DFT results

## Zr2MoAu (P4/mmm, No. 123), neutral antisite molybdenum on the zirconium sublattice, 32-atom cell
r2SCAN results
density of states within about 0.4 eV of the Fermi level: 0.753 states/eV per atom

## Si5C (P-4m2, No. 115), sulfur dopant on a carbon site, 1 in 8
LDA results
density of states within about 0.4 eV of the Fermi level: 0.133 states/eV per atom

## A15 Mo3Si (Pm-3n, No. 223), palladium dopant on a silicon site, 25% Pd
PBEsol results
density of states within about 0.4 eV of the Fermi level: 0.535 states/eV per atom

## Li2SrAg2P2 (R-3m, No. 166), tin dopant on a phosphorus site, 1 in 8
PBEsol results
density of states within about 0.4 eV of the Fermi level: 0.161 states/eV per atom

## RhSi2 (Cmce, No. 64)
SOGGA results
remark: doubtful
density of states within about 0.4 eV of the Fermi level: 0.329 states/eV per atom

## HfNbRh6 (P-6m2, No. 187)
HISS results
density of states within about 0.4 eV of the Fermi level: 0.585 states/eV per atom

## Hf6TiC5N2 (Cm), neutral N vacancy (next to 6 Hf), 42-atom cell
HSE06 results
density of states within about 0.4 eV of the Fermi level: 0.157 states/eV per atom

## YIr4B4 (P42/n, No. 86), sulfur dopant on a boron site, 1 in 16
r2SCAN results
density of states within about 0.4 eV of the Fermi level: 0.296 states/eV per atom

## AuCuInSn3 (P3m1, No. 156), neutral missing copper atom (next to 2 In and 6 Sn), 36-atom cell
r²SCAN+SOC results
density of states within about 0.4 eV of the Fermi level: 0.400 states/eV per atom

## IrCuAl6 (P4/mmm, No. 123)
PBEsol results
density of states within about 0.4 eV of the Fermi level: 0.404 states/eV per atom

## Ba2Pd4AuSn3 (C222, No. 21), antimony dopant on a tin site (5-fold site), 1 in 9
PBEsol results
density of states within about 0.4 eV of the Fermi level: 0.530 states/eV per atom

## La2YSc (Cm, No. 8), neutral missing yttrium atom, 36-atom cell
LDA results
density of states within about 0.4 eV of the Fermi level: 1.409 states/eV per atom

## antiperovskite Cr3GaN, oxygen dopant on a nitrogen site, 1 in 8
LDA results
density of states within about 0.4 eV of the Fermi level: 1.081 states/eV per atom

## FeCo3 (I4/mmm, No. 139)
HSE06 results
density of states within about 0.4 eV of the Fermi level: 0.412 states/eV per atom
spin polarisation near the Fermi level: -49.06 %
largest spin moment on one atom: 3.176 μB

## D022 Pd3In, gold dopant on an indium site, 1 in 8
r²SCAN-L results
density of states within about 0.4 eV of the Fermi level: 0.694 states/eV per atom

## HfRuRhIn (F-43m, No. 216), gallium dopant on an indium site, 1 in 8
HSE06 results
density of states within about 0.4 eV of the Fermi level: 0.110 states/eV per atom

## NaRuO3 (C2/m, No. 12)
HSE06 results
density of states within about 0.4 eV of the Fermi level: 0.212 states/eV per atom

## La4RhPd (P4/mcc, No. 124)
HSE06 results
density of states within about 0.4 eV of the Fermi level: 0.921 states/eV per atom

## La2Au4Ga3Al (C222, No. 21), silver dopant on a gold site (site 2 of 3), 1 in 12
HSE06 results
density of states within about 0.4 eV of the Fermi level: 0.407 states/eV per atom

## CoNi4 (R-3m, No. 166), neutral missing nickel atom (next to 3 Co and 9 Ni), 35-atom cell
PBEsol results
density of states within about 0.4 eV of the Fermi level: 1.367 states/eV per atom
spin polarisation near the Fermi level: -63.76 %
net spin moment of the cell: 28.56 μB
largest spin moment on one atom: 1.734 μB

## Mg3Y3PtAgAl (P-6, No. 174)
LAK results
density of states within about 0.4 eV of the Fermi level: 0.623 states/eV per atom

## Ca4Ir4SO13 (C2, No. 5), far pair
r2SCAN results
density of states within about 0.4 eV of the Fermi level: 0.635 states/eV per atom
interaction energy of the pair (negative for attraction): -0.001 eV

## Mg4Pd5Cu (P4/mmm, No. 123), silver dopant on a palladium site (next to 4 Cu, 4 Mg and 6 Pd), 1 in 20
r²SCAN+D3(BJ)-ATM results
density of states within about 0.4 eV of the Fermi level: 0.289 states/eV per atom

## Ti2ZnN MAX phase, palladium dopant on a zinc site, 1 in 8
r²SCAN+rVV10 results
density of states within about 0.4 eV of the Fermi level: 0.526 states/eV per atom

## Cu5PdIn2SnSb (Pm, No. 6)
PBEsol results
density of states within about 0.4 eV of the Fermi level: 0.284 states/eV per atom
energy of mixing from Cu6In2SnSb and Pd6In2SnSb in the Pmm2 structure: -30.03 meV/atom

## Ti2Rh (I4/mmm, No. 139), lithium dopant on a rhodium site, 1 in 9
r2SCAN results
density of states within about 0.4 eV of the Fermi level: 0.609 states/eV per atom

## PdNi2Se2 (C2/m, No. 12)
rev-vdW-DF2 results
density of states within about 0.4 eV of the Fermi level: 0.767 states/eV per atom

## HfZrS3Te (P-3m1, No. 164)
r2SCAN results
density of states within about 0.4 eV of the Fermi level: 0.253 states/eV per atom

## Sc3O (P63/mcm, No. 193)
r2SCAN results
density of states within about 0.4 eV of the Fermi level: 1.004 states/eV per atom

## Sc3RuCo2Ga3 (P31m, No. 157), neutral antisite gallium on the cobalt sublattice, 27-atom cell
r2SCAN results
density of states within about 0.4 eV of the Fermi level: 0.679 states/eV per atom
spin polarisation near the Fermi level: -16.13 %
net spin moment of the cell: 2.845 μB
largest spin moment on one atom: 1.226 μB

## Li3Tl (Fm-3m, No. 225), neutral oxygen in an interstitial position, 32-atom cell
vdW-DF results
density of states within about 0.4 eV of the Fermi level: 0.362 states/eV per atom

## HfNi2Si2 (P4/nmm, No. 129), zirconium dopant on a hafnium site, 1 in 8
WC results
density of states within about 0.4 eV of the Fermi level: 0.458 states/eV per atom